DFT results

compound & case & functional & remark & TS energy shift, covered minus clean surface, gas-referenced [eV] \\
\hline
decomposition of adsorbed Ru(PF$_3$)$_5$ to adsorbed Ru(PF$_3$)$_4$ and adsorbed PF$_3$ on Ru(0001) with 2.5 preadsorbed I atoms per nm² & cell cross-section 1.59 nm^2 & optB88-vdW//rev-vdW-DF2 & the same calculation in rev-vdW-DF2 missed its lab check on clean surfaces' barriers; the layer has a lower arrangement that the search missed; the search may have missed a lower arrangement of the layer; the saddle is mainly another motion than the bond's breaking; a reactant or product has no intact minimum; the clean surface's value is doubtful; further bonds break past the saddle & -0.13 \\
reaction MoCp(CO)2(NO)* → MoCp(CO)2* + NO* on Mo(110) precovered with 1.7 (Cp) per nm² & cell cross-section 1.75 nm^2 & optB88-vdW//rev-vdW-DF2 & the same calculation in rev-vdW-DF2 missed its lab check on clean surfaces' barriers; the barrier may be too high, as the path starts above the reactants' lowest state; the clean surface's value is doubtful & -0.02 \\